PBEsol ΔSCF on r2SCAN+rVV10 geometries run on bare GaAs(110) surface, surface Ga atom (bonded to 3 As, and to N of the adsorbate; 0.1 Å below the adsorbate-free surface's top heavy atom; one of 2 alike) beside the adsorbed product of the step Hf(NMe2)4 → Hf(NMe2)3* + NMe2*, coverage 0.74 per nm² (remark: its lab check passed, but had no case like this; the product may have lower forms) finished: Ga 2p3/2 CLS relative to the substrate component = -0.21 eV
B2GP-PLYP-D3(BJ)//ωB97X-D3(BJ) run on gaseous Nb(O)H, name: hydridooxoniobium (remark: the singlet is spin-contaminated, so the true gap is probably about twice this) finished: triplet-to-singlet electronic energy change = 0.27 eV
DD-PBE0 run on hydrogen interstitial defect in amorphous In-Ga-Zn oxide of metal composition In:Ga:Zn = 5:1:6, Fermi level at the conduction band minimum, against ½H2 (remark: a learned potential made the glass; not checked against measurements; some of its traps are shallow in r2SCAN, and may ionise in a larger cell) finished: site-to-site standard deviation of the formation energy in charge state -1 = 0.43 eV
HSE06 ΔSCF on r2SCAN geometries run on HZO (Pc, #7), N_O-Si_Hf, polar orthorhombic phase, Hf and Zr in alternate (001) planes, charge -1, on the O site with 2 Hf at 2.12 to 2.24 Å and 2 Zr at 2.15 to 2.26 Å, atom: N with 1 Si at 1.67 Å, 2 Zr at 2.21 to 2.27 Å and 1 Hf at 2.23 Å, part of the defect (remark: such values missed their lab check) finished: N 1s BE shift referenced to the nitrogen-on-oxygen defect with charge -1 = 0.80 eV
HSE06-D3(BJ)//r2SCAN+rVV10 run on amorphous Al2O3 film surface with an areal OH density of 7.2/nm², reaction O-[C4H12NSi]* + HfCl4 → O-HfCl3* + [C4H12NSi]Cl at a full inhibitor layer of bis(dimethylamino)dimethylsilane (bound by SiMe2(NMe2)2 + H* → SiC4H12N* + C2H7N; 1.8 per nm²), 1.11 nm² cell (remark: not checked against measurements; one patch of a glass that a learned potential made; the slab has a lower form) finished: ΔE_rxn (separated reactants → adsorbed products) = -0.48 eV
r2SCAN meta-GGA run on ruthenium metal (P63/mmc, #194), substrate-free layer, 0.21 nm thick, parallel to the (0001) plane, 1 atomic layer, 300 K, current along [1-100] (remark: not checked against measurements; magnetic here, unlike the bulk, perhaps spuriously) finished: ballistic-limit G/W (chemical potential shift Δμ = -0.2 eV) = 7.91 G₀/nm, ballistic-limit G/W (chemical potential shift Δμ = -0.1 eV) = 8.00 G₀/nm, ballistic-limit G/W (chemical potential shift Δμ = +0.1 eV) = 8.13 G₀/nm, ballistic-limit G/W (chemical potential shift Δμ = +0.2 eV) = 8.16 G₀/nm
transition-state theory on PBEsol run on single adatom of Ru on the Cu(111) substrate capped with one pseudomorphic Co layer (remark: not checked against measurements; the added element's arrangement is assumed) finished: adatom hop rate per path along the easy diffusion direction at 25 °C = 8e+10 s⁻¹
ωB97M-V//ωB97X-D3(BJ) run on gaseous SnCl(NMe2)2, name: chlorobis(dimethylamido)tin (remark: not checked against measurements) finished: electron affinity at the fixed neutral geometry = 2.09 eV, electron affinity E(optimized neutral) − E(optimized anion) = 2.78 eV, anion vertical detachment energy = 3.30 eV
HSE06 hybrid DFT run on 4H-silicon carbide, N_C-F_i, 4H polytype, charge +1, spin 1/2, on the quasi-cubic site of C, about Cs symmetry, nucleus: N with 3 Si at 1.79 to 1.91 Å and 1 F at 1.95 Å, part of the defect and with the most spin (remark: this charge is never the stable one) finished: ¹⁴N A-tensor eigenvalue of smallest magnitude = -1.09 MHz, nitrogen-14 hyperfine interaction tensor eigenvalue with the middle absolute value = -1.56 MHz, principal ¹⁴N hyperfine coupling constant of largest magnitude = 105 MHz, core-polarization correction to the ¹⁴N Fermi-contact hyperfine coupling = -36.1 MHz
rev-vdW-DF2 run on the reaction N(CH3)3* → CH3N(CH2)CH3* + H* on W(110) finished: C-H bond length in the transition state (breaking bond) = 1.47 Å, imaginary frequency of the transition state (magnitude, rigid slab) = 1051 cm^-1, net atomic Bader charges summed over the adsorbate in the transition state = -0.31 e, change in forward activation energy on including zero-point energy = -0.17 eV
DFT (PBEsol) run on La/Al co-substituted Sr4Ti3O10 (Ruddlesden-Popper phase, 1 La replacing Sr and 1 Al replacing Ti in 2 f.u.), lowest arrangement found, stress-free, space group C2, the ideal Ruddlesden-Popper cell's axes a ≤ b, single domain at 0 K and fixed strain (remark: the same calculation in r2SCAN+rVV10 missed its lab check; a very soft mode makes the permittivity uncertain along one axis; functionals disagree over twofold along one direction; the soft mode is very sensitive to the pseudopotentials; its symmetry isn't settled) finished: smallest eigenvalue of the static dielectric tensor = 29.2, median eigenvalue of the static permittivity tensor εs = 123, largest principal static dielectric constant = 640
a collision-limit estimate on PBE0-D3(BJ) run on gas-phase reaction In(iPr-fmd)3 → In(iPr-fmd)2 + iPr-fmd, iPr-fmd: N,N'-diisopropylformamidinato (remark: not checked against measurements) finished: upper bound on log10(k∞/s⁻¹) at 200 °C = -13.6, upper bound on log10(k∞/s⁻¹) at 300 °C = -7.2, upper bound on log10(k∞/s⁻¹) at 400 °C = -2.7
PBE0-D3(BJ)/SMD//B3LYP-D4 run on the aqueous cleavage of the Si-O bond of Si(CH3)3-OH (a cluster model of a low-k organosilicate) by H3PO4, 3 further explicit waters, etchant at 1 mol/L, direct path with no adduct (remark: this method missed its lab check; the change with temperature is unreliable; a structure keeps a stray imaginary mode) finished: log10 k (Eyring, per bond, k in s⁻¹, 80 °C, 1 M etchant) = -2.2, log10 k (Eyring, per bond, k in s⁻¹, 160 °C, 1 M etchant) = -0.9
ωB97M-V//r2SCAN+rVV10 run on atomic O adsorbed on bare α-MoO3(010), coverage 0.77 per nm² (remark: not checked against measurements) finished: binding energy to the surface (negative if bound) = -1.77 eV, Ead referenced to 0.5 O2 = 0.90 eV
PBE0-D3(BJ) run on gas-phase reaction WO2F2 + H2 → WO2HF + HF (remark: not checked against measurements) finished: heat of reaction at 298 K (ΔH, negative if exothermic) = 110.4 kJ/mol, molar reaction entropy Δ_rS_m at 298 K and 1 bar = 31 J/(mol K)
PBE0-D3(BJ)//ωB97X-D3(BJ) run on gas-phase dissociation SeHEt → SeH + C2H5 (remark: not checked against measurements) finished: BDE(0 K) = 2.58 eV
DFT-LDA run on wurtzite GaN with Zn on 8.33% of the cation sites and Sn on 8.33% of the cation sites, stress-free, one quasi-random Ga40Zn4Sn4N48 cell (remark: not checked against measurements) finished: unit-cell dimension a = 3.185 Å, cell length c = 5.184 Å
rev-vdW-DF2//r2SCAN+rVV10 run on TiF4 adsorbed on amorphous HfO2 with 6.7 OH per nm², coverage 0.84 per nm², intact (remark: not checked against measurements; partly dissociated, with a bond stretched by over 18%; one small patch, and a learned potential made the glass; a bond of the surface opens) finished: binding energy to the surface (negative if bound) = -1.99 eV
transition-state theory on r2SCAN+rVV10 run on bare TiN(100) surface, MoO2Cl2 adsorbed on a full inhibitor layer of hexanethiol (bound by HexSH → C6H13S* + ½ H2; 5.6 per nm²), less one molecule per cell,, 1.78 nm² cell, gas at 10 Pa (remark: not checked against measurements; with estimated vibrations) finished: log10 of the equilibrium site occupancy (fraction of sites) by the intact molecule at 400 °C, neglecting reactions = 0.0
DFT (PBEsol) run on silicon dioxide (P3121, #152), α-quartz structure, in shear on (01-11) along [-12-1-3], other stresses relaxed (remark: the indices depend on the axes' setting, which may be turned 180° about c from the usual one) finished: true shear stress at a shear strain of 1.4% = 0.43 GPa, true shear stress at a shear strain of 3.5% = 1.04 GPa, true shear stress at a shear strain of 7% = 2.01 GPa, true shear stress at a shear strain of 10.5% = 2.96 GPa, true shear stress at a shear strain of 14% = 3.95 GPa, true shear stress at a shear strain of 17.5% = 5.04 GPa
r2SCAN meta-GGA run on amorphous Ga-Zn oxide (Ga:Zn = 1:5), O atom (bonded to 2 Ga and 1 Zn; 2.74 Å from the defect) at an O vacancy (charge 0; the missing O was bonded to 1 Ga and 2 Zn; nearest metals Ga at 1.6 Å, Zn at 1.6 Å, Zn at 1.7 Å, Zn at 3.2 Å and Ga at 3.3 Å) (remark: not checked against measurements; a learned potential made the glass; with the core hole its sign may differ) finished: initial-state oxygen 1s core-electron binding energy minus its mean value in the film without defects = 0.23 eV, initial-state ΔBE(O 1s) vs. the same atom without the defect = 0.03 eV
r2SCAN meta-GGA run on amorphous multicomponent oxide with In, Ga and Zn cations in a mole ratio of 4:2:3, O atom (bonded to 2 In and 2 Zn; 3.85 Å from the defect) at an O vacancy (charge 0; the missing O was bonded to 2 In and 2 Ga; nearest metals Ga at 1.5 Å, Ga at 1.9 Å, In at 2.4 Å, In at 2.5 Å and Zn at 3.5 Å) (remark: such values missed their lab check; a learned potential made the glass; it may ionize in a larger cell) finished: ¹⁷O QCC (C_Q) = -2.05 MHz, asymmetry ηQ of the quadrupole coupling tensor = 0.55
r2SCAN-D4//ωB97X-D3(BJ) run on gas-phase dissociative ionization e⁻ + HiPr-amd → (CH3)2CHNC(CH3)NH + iPr⁺ + 2 e⁻, parent molecule: N,N'-diisopropylacetamidine finished: thermochemical threshold at 0 K = 10.43 eV
LAK on r2SCAN geometries run on amorphous InGaZnO4 with a low mass density of 5.24 g cm⁻³, In atom (bonded to 6 O; 3.83 Å from the defect) at an O vacancy (charge +2; the missing O was bonded to 1 In, 1 Ga and 2 Zn; nearest metals In at 2.3 Å, Zn at 2.4 Å, Zn at 2.5 Å, Ga at 2.8 Å and Zn at 3.4 Å) (remark: such values missed their lab check, which had only other elements; a learned potential made the glass) finished: ¹¹⁵In NQCC (C_Q) = -285 MHz
PBEsol ΔSCF on HSE06 geometries run on Si3N4-on-GaN heterostructure with (1-100) substrate orientation, mean line of the regular N atoms inside the amorphous Si3N4 in a stack (remark: one small model of the interface; includes this model's interface dipole) finished: N 1s CEBE relative to Ev of GaN, calibrated using a single measured line = 395.82 eV
r2SCAN meta-GGA run on Ga2O3 with an amorphous structure, Ga atom (neighbours O at 1.85, 1.89 and 1.93 Å; H at 1.69 and 1.81 Å; nearest metal Ga at 3.15 Å; 1.57 Å from the defect) at an O vacancy holding two H (charge 0; as two H on metals; the missing O was bonded to 3 Ga; nearest metals Ga at 1.6 Å, Ga at 1.8 Å, Ga at 2.7 Å, Ga at 2.8 Å and Ga at 3.4 Å) (remark: not checked against measurements; a learned potential made the glass; with the core hole its sign may differ) finished: initial-state gallium 1s core-electron binding energy minus its mean value in the film without defects = 0.34 eV, initial-state ΔBE(Ga 1s) vs. the same atom without the defect = 0.43 eV
rev-vdW-DF2//r2SCAN+rVV10 run on NH2/NH-terminated amorphous Si3N4 (4.3 NH2/nm², 4.3 NH/nm²), reaction [C4H10N]H* + RuO4 → [C4H10N]ORuO2(OH)* at a full inhibitor layer of butylamine (bound by BuNH2 → C4H11N*; 1.7 per nm²), 1.16 nm² cell (remark: not checked against measurements; its edge-sharing tetrahedra may be unusually reactive; its electronic state is in doubt; one patch of a glass that a learned potential made; the slab has a lower form) finished: transition-state energy relative to the separated reactants = -0.12 eV
PBE0-D3(BJ)/SMD//B3LYP-D4 with no outer waters run on the aqueous conversion of [Ag(C2O4)(H2O)2]⁻ (roughly tetrahedral, singlet, ligand bound by 2 carboxyl O) to [Ag(C2O4)(H2O)]⁻ (trigonal planar, singlet, ligand bound by 2 carboxyl O), balanced by liquid water; ligand, in any protonation state: oxalate (remark: not checked against measurements) finished: standard Gibbs energy change at 25 °C = -6.2 kJ/mol
HSE06-D3(BJ)//r2SCAN+rVV10 run on α-AlF3(11-20), reaction Al* + 3 F* + SiH4(g) → Al vacancy + AlHF2(g) + SiH3F(g) at a top Al atom (originally bonded to 5 F), 1.39 nm² cell (remark: r2SCAN+rVV10 missed its lab check on which materials etch) finished: overall reaction energy, normalized per atom removed = 4.35 eV
ωB97M-V/C-PCM//B3LYP-D4 run on aqueous cleavage of the Si-O bond of Si(OH)3-OPO(OH)2 (a cluster model of phosphosilicate glass) by water (helped by H3PO4), 3 further explicit waters, etchant at 1 mol/L, associative path (remark: this method missed its lab check) finished: Gibbs free energy barrier at 25 °C (largest rise from the reactants or any preceding minimum) = 43.3 kJ/mol, log10 k (Eyring, per bond, k in s⁻¹, 25 °C, 1 M etchant) = 5.2
TASK on r2SCAN geometries run on boron arsenide (F-43m, #216), intrinsic SF on (111), under 2% compressive biaxial strain in the plane, repeated every 47 Å (remark: not checked against measurements; a shift away from the gap comes only from the repetition) finished: calculated band gap reduction = 0.001 eV, ΔEv relative to the perfect crystal = 0.045 eV, conduction band minimum relative to that of the pristine bulk = 0.044 eV
TASK on r2SCAN+rVV10 geometries run on shorted capacitor of monoclinic (P21/c) HfO2 (001) between Ti-ended TiN(111) electrodes, 8 cation planes thick, clamped to the polar phase's lattice, twofold axis a along the polar phase's long axis, rock-salt TiN strained to fit the film, abrupt single-domain model (remark: not checked against measurements) finished: out-of-plane electric field strength in the film = 0.2 MV/cm